{"formula": "LaLuV2O8", "sg": "I-4m2, No. 119", "case": "(001)-plane biaxial strain: +0.5%", "xc": "DFT (r2SCAN)", "perpendicular strain ε⊥ along the (001) normal [%]": -0.273}
{"formula": "Pb3SnSeTe3", "sg": "P4/mmm", "case": "+3% biaxial strain in the (001) plane", "xc": "DFT (r2SCAN)", "perpendicular strain ε⊥ along the (001) normal [%]": -0.269}
{"formula": "CaCuPtSi2", "sg": "I-4m2, No. 119", "case": "(001)-plane biaxial strain: -1.2%", "xc": "DFT (r2SCAN)", "perpendicular strain ε⊥ along the (001) normal [%]": 1.084}
{"formula": "SrFeCoSi2", "sg": "I-4m2, No. 119", "case": "(001)-plane biaxial strain: +0.75%", "xc": "DFT (r2SCAN)", "perpendicular strain ε⊥ along the (001) normal [%]": -0.717}
{"formula": "thorium nitride bromide (ThNBr)", "sg": "P4/nmm, No. 129", "case": "(001)-plane biaxial strain: -1%", "xc": "DFT (r2SCAN)", "perpendicular strain ε⊥ along the (001) normal [%]": 3.214}
{"formula": "chalcopyrite GaAlP2", "case": "(001)-plane biaxial strain: +1.5%", "xc": "DFT (r2SCAN)", "perpendicular strain ε⊥ along the (001) normal [%]": -1.403}
{"formula": "MgCdPt2In2", "sg": "P-4m2", "case": "+2% biaxial strain in the (001) plane", "xc": "DFT (r2SCAN)", "perpendicular strain ε⊥ along the (001) normal [%]": -2.130}
{"formula": "Na2CsNbO4", "sg": "I-42m, No. 121", "case": "(001)-plane biaxial strain: -2%", "xc": "DFT (r2SCAN)", "perpendicular strain ε⊥ along the (001) normal [%]": 2.200}
{"formula": "scandium niobate (ScNbO4)", "sg": "Cmc2_1, No. 36", "case": "(001)-plane biaxial strain: +0.8%", "xc": "hybrid DFT (HSE06)", "perpendicular strain ε⊥ along the (001) normal [%]": -0.384}
{"formula": "NaAgGa2Te4", "sg": "I-4, No. 82", "case": "(001)-plane biaxial strain: -2.25%", "xc": "hybrid DFT (HSE06)", "perpendicular strain ε⊥ along the (001) normal [%]": 3.320}
{"formula": "LaRu2GeP", "sg": "I4mm", "case": "+2% biaxial strain in the (001) plane", "xc": "DFT (r2SCAN)", "perpendicular strain ε⊥ along the (001) normal [%]": -2.021}
{"formula": "GaAl4N2P3", "sg": "I-4m2, No. 119", "case": "(001)-plane biaxial strain: +1.6%", "xc": "DFT (r2SCAN)", "perpendicular strain ε⊥ along the (001) normal [%]": -1.948}